Pb-doped SrTiO$_{3}$ perovskite (2 Pb replacing Sr per 8 f.u.), one quasirandom cell at its zero-stress lattice parameters, Pm space group, pseudocubic axes ordered a ≤ b ≤ c
functional: PBEsol on r2SCAN+rVV10 geometries
remark: not checked against measurements
average Born effective charge of Pb along the a axis: 3.40 e
avg. Pb Born effective charge (BEC, bb component): 3.45 e
average c-axis Born charge of lead: 3.76 e
average Born effective charge of Sr along the a axis: 2.63 e
avg. Sr Born effective charge (BEC, bb component): 2.65 e
average c-axis Born charge of strontium: 2.58 e